| Formula | System | Functional | Remark | Log10 of the net rate per site in s⁻¹, ignoring competing reactions (150 °C) | Log10 of the net rate per site in s⁻¹, ignoring competing reactions (250 °C) | Log10 of the net rate per site in s⁻¹, ignoring competing reactions (350 °C) |
|---|---|---|---|---|---|---|
| clean Ru(0001) | reaction Hf(NMe2)4 → C8H23HfN4* + H* (by C-H scission; Hf(NMe2)4 = tetrakis(dimethylamido)hafnium) at a full inhibitor layer of 1-hexyne (bound by BuCCH → C6H9* + ½ H2; 6.3 per nm²), less one molecule per cell,, 1.57 nm² supercell, gas pressure 10 Pa | transition-state theory on rev-vdW-DF2//r2SCAN+rVV10 | not checked against measurements; from a constrained structure, not a true saddle; the final products' energy is unknown; with estimated vibrations | -50.8 | -42.4 | -36.6 |